## a shorted capacitor of wurtzite ZnO (0001) between Hf(0001) electrodes, 8 cation planes thick, hcp Hf strained to fit the film, single domain
r2SCAN+rVV10 results
remark: this method missed its lab check; an interface reacted; sensitive to the k-mesh; a band edge is near the Fermi level in r2SCAN+rVV10, so carriers may spill into the film; includes any change in the interface's bonding
switching-induced shift of the electron injection barrier (P away from minus toward the electrode): -0.22 eV
effective interfacial screening length: -0.011 angstrom

## NbSi2 (space group P6222), free-standing 0.97 nm diameter [10-10] nanowire, 42 atoms per repeat, as Nb14Si28
PBEsol on rescaled r2SCAN geometries results
remark: not checked against measurements
energy per atom relative to the bulk crystal at 0 K: 0.835 eV atom⁻¹
excess energy per unit nominal surface area at 0 K: 2.23 J/m²

## antipolar orthorhombic (Pbca) Hf0.5Zr0.5O2 with Y on 12.5% of the cation sites and compensating vacancies on 3.12% of the O sites, clamped to the polar phase's (111) plane at -2% biaxial strain, in its own lowest orientation, one quasi-random Hf14Zr14Y4O62 cell
DFT-LDA results
remark: not checked against measurements
energy relative to the polar orthorhombic Pca2_1 film: 5.8 meV per formula unit

## gas-phase silylation Ir(cod)Cp + SiH4 → Ir(SiH3)(cod) + CpH, cod: 1,5-cyclooctadiene
ωB97M-V//ωB97X-D3(BJ) results
remark: not checked against measurements; a lower saddle may exist
singlet TS enthalpy at 298 K with respect to the isolated reactants (step 1 of 2): 104.2 kJ mol⁻¹

## NH$_2$ on the P-dimer-terminated InP(100)-(2×2) surface with one H on each dimer, molecular adsorption, coverage 0.72 nm⁻²
r2SCAN+rVV10 results
remark: a self-trapped state could be lower; the gap nearly closes, so it's sensitive to the cell and method; at best metastable, as a reacted form is lower in r2SCAN+rVV10
Bader net charge on the adsorbed molecule or its fragments: -0.68 e
vacuum-level change caused by the adsorbate: -0.87 eV
magnitude of the net Hirshfeld spin moment on the adsorbate: 0.00 Bohr magnetons

## diamond(100)(2×1) with each dimer atom capped by one H, etch step (*C)2(*CH)CH + F(g) → (*C)2(*CH)C• + HF(g) (F• taking H), periodic surface cell, 1.01 nm² in area
rev-vdW-DF2//r2SCAN+rVV10 results
remark: not checked against measurements
energy change of reaction, separated reactants to products after desorption: -1.57 eV

## a-Al$_2$O$_3$ between two W(110) contacts (6.2 extra O/nm²), Al atom (bonded to 4 O at 1.83 to 1.92 Å and 1 W at 3.22 Å; 2.0 Å from the defect's centre; 2.8 Å into the amorphous Al2O3 from the electrode's outer plane) at an O vacancy (1.4 Å outside the electrode's outer plane) in a stack
r2SCAN ΔSCF results
remark: atoms' shifts narrowly missed their lab check; one small model of the interface; the stack has a lower, rebuilt form; the shift's zero is unsure by a few tenths of an eV; the frozen core made Al's shifts 12% off in test molecules
Al 2p CLS vs. the mean BE 3–5.5 Å from the metal in defect-free a-Al$_2$O$_3$: -0.94 eV

## 180°-twisted heterobilayer of MgCl$_2$ atop ZrS$_2$ sliding from the stacking sequence AbC AcB to AbC BaC, site letters run upward, cations lowercase and anions uppercase, layers constrained to equal in-plane lattice constants
r2SCAN+rVV10 results
remark: not checked against measurements
sliding energy barrier per unit cell out of AbC AcB stacking: 14.61 meV per unit cell
areal sliding energy barrier out of AbC AcB stacking: 1.264 meV/Å^2
sliding energy barrier per unit cell out of AbC BaC stacking: 7.50 meV per unit cell
peak interlayer shear stress (AbC AcB start): 278 MPa